First-principles data

At the revTPSS level, Mn2ZnGa (P4/mmm) shows a density of 7.94 g/cm³ and a states at Fermi level of 0.50 per eV per atom. According to r²SCAN+rVV10, AgGaTeS (I2₁2₁2₁) has a density of 5.55 g/cm³ and a cohesive energy of 3.37 eV/atom. According to DFT-r2SCAN, dolomite-type CaSn(BO₃)₂ has a density of 4.17 g/cm³, an energy above competing phases of -16 meV/atom and a cohesive energy of 6.11 eV/atom. In experiments on CaSn(BO3)2 (R-3), the density is 4.2 g/cm³ (nordenskioldine, dolomite type, measured specific gravity). At the DFT-r2SCAN level, Ca₂ZnSi (P2₁/m) shows a density of 2.92 g/cm³, an energy above competing phases of 27 meV/atom, a cohesive energy of 3.03 eV/atom and a states at Fermi level of 0.12 per eV per atom. At the DFT-r2SCAN level, Ti3Nb3Sn2 (R32) shows a density of 7.48 g/cm³, an energy above competing phases of 44 meV/atom, a cohesive energy of 5.24 eV/atom and a states at Fermi level of 1.25 per eV per atom. At the DFT-r2SCAN level, antifluorite sodium oxide shows a density of 2.48 g/cm³, an energy above competing phases of -383 meV/atom and a cohesive energy of 3.02 eV/atom. In experiments on it, the density is 2.395 g/cm³ and the cohesive energy is 210.3 kcal/mol (experimental atomization energy per formula unit). At the DFT-r2SCAN level, AgCu₂PS₄ (Pmn2₁) shows a density of 4.43 g/cm³, an energy above competing phases of -2 meV/atom and a cohesive energy of 3.57 eV/atom. At the DFT-r2SCAN level, Ga₂Ti₇O₆ (C2/m) shows a density of 5.34 g/cm³, an energy above competing phases of -12 meV/atom, a cohesive energy of 6.05 eV/atom and a states at Fermi level of 0.33 per eV per atom. According to DFT-r2SCAN, Ag₆SiF₁₂ (P1̄) has a density of 5.56 g/cm³, an energy above competing phases of 13 meV/atom and a cohesive energy of 3.51 eV/atom. At the DFT-r2SCAN level, CsCl-type CaPd (Pm-3m) shows a density of 5.65 g/cm³, an energy above competing phases of 11 meV/atom, a cohesive energy of 3.75 eV/atom and a states at Fermi level of 0.33 per eV per atom. At the DFT-r2SCAN level, HfRh6Si3P (P-6m2) shows a density of 9.87 g/cm³, an energy above competing phases of 53 meV/atom, a cohesive energy of 6.04 eV/atom and a states at Fermi level of 0.41 per eV per atom. At the DFT-r2SCAN level, orthorhombic PdSn shows a density of 9.60 g/cm³, an energy above competing phases of -45 meV/atom, a cohesive energy of 4.16 eV/atom and a states at Fermi level of 0.24 per eV per atom. According to optB86b-vdW, GaSI (Pnnm) has a density of 4.08 g/cm³ and an energy above competing phases of 37 meV/atom. When GaSI (phase not stated) is measured, the density is 3.74 g/cm³. At the DFT-PBEsol level, Ti₂Ni₃Zn (P3̄m1) shows a density of 7.46 g/cm³, an energy above competing phases of 29 meV/atom and a states at Fermi level of 0.86 per eV per atom. At the DFT-r2SCAN level, ordered Ba₀.₅Ca₀.₅Te₂ (P4/nbm) shows a density of 5.38 g/cm³, an energy above competing phases of 34 meV/atom and a cohesive energy of 3.52 eV/atom. According to DFT-r2SCAN, BaAl₂Sb₂O₇ (R32) has a density of 4.39 g/cm³, an energy above competing phases of 2 meV/atom and a cohesive energy of 5.40 eV/atom. At the DFT-r2SCAN level, Al₂TiN₃ (P3̄m1) shows a density of 4.58 g/cm³, an energy above competing phases of 202 meV/atom, a cohesive energy of 5.90 eV/atom and a states at Fermi level of 0.19 per eV per atom. At the DFT-r2SCAN level, FePd₅As (P4/mmm) shows a density of 10.27 g/cm³, an energy above competing phases of -20 meV/atom, a cohesive energy of 4.31 eV/atom and a states at Fermi level of 0.26 per eV per atom. At the DFT-r2SCAN level, Sc2Fe3Al (P63/mmc) shows a density of 5.15 g/cm³, an energy above competing phases of 10 meV/atom, a cohesive energy of 4.53 eV/atom and a states at Fermi level of 0.67 per eV per atom. According to r²SCAN+U, wolframite-type MgWO4 (P2/c) has a density of 6.89 g/cm³ and an energy above competing phases of -100 meV/atom. Experiment gives MgWO4 (P2/c) a density of 6.89 g/cm³. According to DFT-r2SCAN, Mg₂Fe₂O₅ (Cmcm) has a density of 4.57 g/cm³ and a cohesive energy of 5.18 eV/atom. At the DFT-r2SCAN level, ordered Zr₀.₇₅Ti₀.₂₅N (R3̄m) shows a density of 6.86 g/cm³, an energy above competing phases of 48 meV/atom, a cohesive energy of 7.02 eV/atom and a states at Fermi level of 0.34 per eV per atom. At the DFT-r2SCAN level, Rb₃Au₇ (Cmmm) (no spin) shows a density of 9.86 g/cm³, a cohesive energy of 2.93 eV/atom and a states at Fermi level of 0.213 per eV per atom. At the r²SCAN+U level, Cu₃SiO₄ (Cmme) shows a density of 4.67 g/cm³ and an energy above competing phases of 75 meV/atom. At the DFT-r2SCAN level, Zn₄Si₂O₇(OH)₂ (Cm) shows a density of 3.42 g/cm³, an energy above competing phases of 18 meV/atom and a cohesive energy of 4.70 eV/atom. At the r²SCAN+rVV10 level, cubic antiperovskite Mg₃PN shows a density of 2.75 g/cm³, an energy above competing phases of 14 meV/atom and a cohesive energy of 3.66 eV/atom. According to r²SCAN+rVV10, Pb9TiO11 (P4) has a density of 9.11 g/cm³, an energy above competing phases of 64 meV/atom and a cohesive energy of 4.58 eV/atom. At the r²SCAN+rVV10 level, AgBiBr₄ (P2/m) shows a density of 5.67 g/cm³, an energy above competing phases of 16 meV/atom and a cohesive energy of 2.61 eV/atom. At the DFT-r2SCAN level, hexagonal Li2O2 (P63/mmc) shows a density of 2.39 g/cm³, an energy above competing phases of -34 meV/atom and a cohesive energy of 3.74 eV/atom. Experimentally, Li2O2 (P63/mmc) has a density of 2.297 g/cm³. According to DFT-r2SCAN, Ti₅Mn₄Cu (P4/mmm) has a density of 6.32 g/cm³, an energy above competing phases of 10 meV/atom, a cohesive energy of 4.14 eV/atom and a states at Fermi level of 0.93 per eV per atom. At the DFT-r2SCAN level, Mn₃N (P6₃22) shows a density of 6.29 g/cm³, an energy above competing phases of 45 meV/atom, a cohesive energy of 3.95 eV/atom and a states at Fermi level of 0.46 per eV per atom. At the DFT-r2SCAN level, MgCr₂Se₄ (Fd3̄m) shows a density of 4.79 g/cm³, an energy above competing phases of -16 meV/atom and a cohesive energy of 3.72 eV/atom.